First-principles data

- orthorhombic MoN (molybdenum nitride) (Pnma, orthorhombic), bromine in an interstitial position (Br_i), another low site, Br takes a site of N and pushes that atom out, Br next to 6 Mo and 9 N, host N displaced off the lattice sites, 0.12 Å from the nearest ideal N site: r2SCAN Bader charge of Br -0.63 e, Bader volume of Br 15.0 Å³
- β-Si3N4(0001) with 6.0 Si-H and 6.0 NH per nm², Br atom (no bond to the surface; accepting 3 H bonds from N) of reacted HBr (split into Br (with no bond to the surface) and H (on N)), coverage 0.67 per nm²: r2SCAN on r2SCAN+rVV10 geometries (remark: other products may be lower) Bader charge of Br (ground state) -0.74 e, Bader charge of Br (with the core hole, counting its charge) 0.04 e, adsorbate's gain of Bader electrons with the core hole (which overstates the charge transfer) 0.21